AgSb3 in Pm-3m; PET-OMat-S (machine-learned potential) (remark: doubtful: the cell and its end members may not have kept one structure); mixing enthalpy (reference states: Ag and Sb, both in space group Fm-3m): 48.36 meV atom⁻¹